{"formula": "TaO2At", "sg": "Cmcm, no. 63", "xc": "HISS", "computed smallest direct gap [eV]": 1.517}
{"formula": "LaAuAl", "sg": "P-62m", "case": "on the lattice of LaNiAl", "xc": "DFT (r2SCAN)", "remark": "doubtful", "density of states within about 0.2 eV of the Fermi level [states/eV per atom]": 0.317}
{"formula": "RbSnH", "sg": "P21/m, no. 11", "xc": "PET-MAD-S 1.6 (machine-learned potential)", "remark": "without LO-TO splitting", "top optical phonon [cm⁻¹]": 1555}
{"formula": "CsY2TlTe4", "sg": "P-6m2", "xc": "DFT (PBEsol)", "elastic constant C13 [GPa]": 22.28, "elastic constant C33 [GPa]": 60.45, "elastic constant C44 [GPa]": 21.99, "Poisson's ratio (Hill average)": 0.262, "longitudinal speed of sound in a polycrystal [km/s]": 3.065, "transverse speed of sound in a polycrystal [km/s]": 1.740}
{"formula": "WTiCN", "sg": "R3m", "case": "at 7.5 GPa", "xc": "DFT (PBEsol)", "remark": "without LO-TO splitting", "top optical phonon [cm⁻¹]": 731}
{"formula": "ordered In0.75Ga0.25N", "sg": "I-42m, no. 121", "xc": "hybrid DFT (HSE06)", "computed smallest direct gap [eV]": 0.925}
{"formula": "NbRu2RhAl2", "sg": "P4mm, no. 99", "xc": "DFT (PBEsol)", "volume [Å³ per atom]": 14.0}
{"formula": "Na2InYI6", "sg": "R3", "xc": "DFT (PBEsol)", "remark": "doubtful", "hole mass (harmonic mean over directions) [m_e]": 2.659}
{"formula": "Co7Ag", "sg": "Fm-3m, no. 225", "case": "on the lattice of Co7Cu", "xc": "hybrid DFT (HSE06)", "remark": "without LO-TO splitting", "top optical phonon [cm⁻¹]": 324}
{"formula": "ScMo5", "sg": "C2/m", "xc": "hybrid DFT (HSE06)", "volume [Å³ per atom]": 16.1}
{"formula": "LaRu2SiAs", "sg": "I4mm", "xc": "PET-MAD-S 1.6 (machine-learned potential)", "shear modulus (Hill average) [GPa]": 55.36, "Young's modulus (Hill average) [GPa]": 140.9, "elastic constant C11 [GPa]": 200.9, "elastic constant C12 [GPa]": 82.17, "elastic constant C13 [GPa]": 71.99, "elastic constant C33 [GPa]": 115.7}
{"formula": "AuCd-type NbPt", "case": "+1.6% uniaxial strain along [001], other dimensions held", "xc": "DFT (r2SCAN)", "density of states within about 0.2 eV of the Fermi level [states/eV per atom]": 0.847, "mean Fermi velocity [10⁵ m/s]": 4.106, "energy relative to the unstrained cell [meV/atom]": 5.033, "uniaxial stress, positive in tension [GPa]": 6.081}